DFT results

Calculations on MgAg2SiTe4 (space group I-42m) with GGA-PBEsol yield a volume of 30.4 Å³ per atom.
Calculations on Y₆BiO₁₂ (space group R3̄) (-0.8% uniaxial strain parallel to [0001]) with r²SCAN-L yield a density of states within about 0.4 eV of the Fermi level of 0.605 states/eV per atom.
Calculations on MgLaLuSiO₆ (space group R3) with MACE-MPA-0 (machine-learned potential) yield a volume of 11.0 Å³ per atom.
Calculations on Ac₄N₂O₃ (space group C2/m) with GGA-PBEsol yield a volume of 21.1 Å³ per atom.
Calculations on Mg₂ZnSSe₂ (space group Imm2) with r²SCAN yield a formation energy of -1.30 eV per atom.
With HSE06+D3, we obtain for Y₂Cl₂I₃Br (space group P1) a mean distance from I to its 2 nearest neighbours of 3.023 Å.
With r²SCAN, we obtain for SrPb₂SiCl₂ (space group C2/m) a calculated band gap of 0.00 eV.
Calculations on Na₂AgNbO₄ (space group I4̄2m) with MACE-MPA-0 (machine-learned potential) yield a formation energy of -1.93 eV per atom.
Calculations on Y₂SbTe (space group C2/m) with LAK yield a density of states within about 0.4 eV of the Fermi level of 0.391 states/eV per atom.
With HSE06+D3(BJ), we obtain for AsFCl₂ (space group Cm) (pressurized to 1.5 GPa) a calculated band gap of 4.62 eV.
With r²SCAN+rVV10+SOC, we obtain for Pb₂S₃ (space group R3̄m) a density of states within about 0.2 eV of the Fermi level of 0.451 states/eV per atom.
With HSE06, we obtain for V₄Ir₆AlIn (space group I4/mmm) a calculated band gap of 0.00 eV.
Calculations on Sr₄SbAs (space group P4/mmm) with HSE06 yield a volume of 37.0 Å³ per atom.
With MACE-MPA-0 (machine-learned potential), we obtain for SrB₂C₂ (space group P4/mbm) a lowest optical phonon at the zone centre (negative if imaginary) of 118.9 cm⁻¹.
With HISS, we obtain for ilmenite-type lithium metaniobate (space group R3̄) (shear strain of +3% between the [11̄00] and [112̄0] directions) a lowest optical phonon at the zone centre (negative if imaginary) of 157.6 cm⁻¹.
With PBEsol on HSE06 bands + spin-orbit coupling, we obtain for cinnabar (mercury(II) sulfide) (+1.5% uniaxial strain parallel to [0001]) an electron mobility at 300 K (mean over directions) of 45.99 cm²/(V s), an electron mobility at 300 K (along the stress) of 62.27 cm²/(V s) and an electron mobility at 300 K (across the stress, on average) of 37.84 cm²/(V s). In experiments on unstrained HgS (trigonal, P3121), the electron mobility is 45 cm²/(V s) (300 K, Hall mobility).